Simulation summary

| formula | symmetry | theory | result |
|---|---|---|---|
| Ca₆As₂PI₃ | C2/m | r2SCAN+rVV10 | number of electrons in occupied 4s states per As atom 1.8; DOS-weighted average of E − E_VBM over occupied As 4s states -8.96 eV; number of electrons in occupied 4p states per As atom 5.0; DOS-weighted average of E − E_VBM over occupied As 4p states -0.74 eV; number of electrons in occupied 3p states per P atom 5.0; DOS-weighted average of E − E_VBM over occupied P 3p states -0.90 eV |
| CsAg₂AtCl₂ | P2₁/m | r2SCAN+rVV10 | number of electrons in occupied 3p states per Cl atom 5.7; DOS-weighted average of E − E_VBM over occupied Cl 3p states -2.03 eV |
| Ba2La2Cu2Ti2O11 | P4/mmm | r2SCAN+U | number of electrons in occupied 3d states per Cu atom 9.2; DOS-weighted average of E − E_VBM over occupied Cu 3d states -3.60 eV; number of electrons in occupied 3d states per Ti atom 1.9; DOS-weighted average of E − E_VBM over occupied Ti 3d states -3.60 eV; number of electrons in occupied 2p states per O atom 5.0; DOS-weighted average of E − E_VBM over occupied O 2p states -2.45 eV |
| MgIn₅Sn₂ | Pbam | r²SCAN | number of electrons in occupied 5s states per In atom 1.4; In 5s-band center vs. E_F (occupied states) -4.58 eV; number of electrons in occupied 5p states per In atom 1.8; In 5p-band center vs. E_F (occupied states) -3.78 eV; number of electrons in occupied 5s states per Sn atom 1.6; Sn 5s-band center vs. E_F (occupied states) -6.59 eV |
| Li₂Mn₃PuS₆ | C2/m | r²SCAN | number of electrons in occupied 3d states per Mn atom 5.3; DOS-weighted average of E − E_VBM over occupied Mn 3d states -2.92 eV; number of electrons in occupied 6d states per Pu atom 2.5; number of electrons in occupied 5f states per Pu atom 5.2; DOS-weighted average of E − E_VBM over occupied Pu 5f states -1.37 eV; number of electrons in occupied 3p states per S atom 4.9 |
| BiCuF₆ | R3̄ | r2SCAN+U | number of electrons in occupied 6s states per Bi atom 1.8; DOS-weighted average of E − E_VBM over occupied Bi 6s states -7.15 eV; number of electrons in occupied 6p states per Bi atom 0.9; DOS-weighted average of E − E_VBM over occupied Bi 6p states -4.15 eV; number of electrons in occupied 3d states per Cu atom 8.7; DOS-weighted average of E − E_VBM over occupied Cu 3d states -5.41 eV |
| MgCu2-type CePt₂ | - | r²SCAN | number of electrons in occupied 5d states per Ce atom 2.2; Ce 5d-band center vs. E_F (occupied states) -3.27 eV; number of electrons in occupied 4f states per Ce atom 1.2; Ce 4f-band center vs. E_F (occupied states) -0.49 eV; number of electrons in occupied 5d states per Pt atom 8.9; Pt 5d-band center vs. E_F (occupied states) -3.68 eV |
| YMgAu₄Al₂ | R3̄m | r²SCAN | number of electrons in occupied 4d states per Y atom 2.2; Y 4d-band center vs. E_F (occupied states) -2.60 eV; number of electrons in occupied 5d states per Au atom 9.7; Au 5d-band center vs. E_F (occupied states) -5.36 eV; number of electrons in occupied 3p states per Al atom 2.7; Al 3p-band center vs. E_F (occupied states) -3.75 eV |
| PdPtP | Pnma | r²SCAN | number of electrons in occupied 4d states per Pd atom 9.2; Pd 4d-band center vs. E_F (occupied states) -3.44 eV; number of electrons in occupied 5d states per Pt atom 8.8; Pt 5d-band center vs. E_F (occupied states) -4.32 eV; number of electrons in occupied 3p states per P atom 3.4; P 3p-band center vs. E_F (occupied states) -5.71 eV |
| YFe4As2 | P42/mnm | r²SCAN | number of electrons in occupied 4d states per Y atom 2.4; Y 4d-band center vs. E_F (occupied states) -2.96 eV; number of electrons in occupied 3d states per Fe atom 6.7; Fe 3d-band center vs. E_F (occupied states) -2.86 eV; number of electrons in occupied 4s states per As atom 1.6; As 4s-band center vs. E_F (occupied states) -12.45 eV |
| LaMgCu2Al | I-4m2 | r²SCAN | number of electrons in occupied 5d states per La atom 2.4; La 5d-band center vs. E_F (occupied states) -2.00 eV; number of electrons in occupied 4f states per La atom 0.2; La 4f-band center vs. E_F (occupied states) -1.52 eV; number of electrons in occupied 3d states per Cu atom 9.7; Cu 3d-band center vs. E_F (occupied states) -3.22 eV |
| BaAgAs | P6₃/mmc | r2SCAN+rVV10 | number of electrons in occupied 4p states per As atom 4.6; DOS-weighted average of E − E_VBM over occupied As 4p states -2.36 eV |
| Ni₄Cu₃In | Pmma | r²SCAN | number of electrons in occupied 5p states per In atom 2.7; In 5p-band center vs. E_F (occupied states) -3.95 eV |
| Cs3MnF7 | P4/mbm | r2SCAN+U | number of electrons in occupied 5p states per Cs atom 6.0; DOS-weighted average of E − E_VBM over occupied Cs 5p states -5.58 eV; number of electrons in occupied 3d states per Mn atom 4.6; DOS-weighted average of E − E_VBM over occupied Mn 3d states -4.55 eV; number of electrons in occupied 2p states per F atom 5.7; DOS-weighted average of E − E_VBM over occupied F 2p states -2.76 eV |
| V₉Au₂Al | Pmmm | r²SCAN | number of electrons in occupied 3d states per V atom 4.0; V 3d-band center vs. E_F (occupied states) -1.49 eV; number of electrons in occupied 5d states per Au atom 9.4; Au 5d-band center vs. E_F (occupied states) -5.98 eV; number of electrons in occupied 3p states per Al atom 2.7; Al 3p-band center vs. E_F (occupied states) -2.76 eV |
| Y₅In₂Bi | I4/mcm | r²SCAN | number of electrons in occupied 6s states per Bi atom 1.6; Bi 6s-band center vs. E_F (occupied states) -11.34 eV; number of electrons in occupied 6p states per Bi atom 3.8; Bi 6p-band center vs. E_F (occupied states) -3.01 eV |